B33 HfPt (Cmcm) was studied in DFT (PBE), where its density equals 16.33 g/cm³, its energy above competing phases equals -122 meV/atom, its cohesive energy equals 7.09 eV/atom and its states at Fermi level equals 0.45 per eV per atom. ZnNdCsSe3 (Cmcm) was studied in DFT (PBE), where its formation energy equals -1.41 eV per atom. Os2Zr (P63/mmc) was studied in DFT (PBE), where its bulk modulus equals 264 GPa. Within r2SCAN+rVV10, ReHgCl6 (C2) is found to have a density of 4.78 g/cm³, an energy above competing phases of -16 meV/atom and a cohesive energy of 2.97 eV/atom.